Calculated properties

| Formula | Space group | Method | D(EF) [per eV per atom] |
|---|---|---|---|
| monoclinic Co2Sn5 | C2/c, #15 | r2SCAN meta-GGA | 0.51 |
| tetragonal Ti2Mn | I4/mmm, #139 | r2SCAN meta-GGA | 0.68 |
| orthorhombic Zr2PdPt5 | Pbam, #55 | r2SCAN meta-GGA | 0.13 |
| trigonal K3AgAu2Cl9 | P-3m1, #164 | r²SCAN+rVV10 | 0.15 |
| orthorhombic LaPt5Ga2 | Immm, #71 | r2SCAN meta-GGA | 0.43 |
| monoclinic Ni5Pt7 | Pm, #6 | r2SCAN meta-GGA | 0.79 |
| rhombohedral Fe3O2(O2)3 | R-3m, #166 | r²SCAN+U | 0.058 |
| orthorhombic TaNiPt6 | Fmmm, #69 | r2SCAN meta-GGA | 0.68 |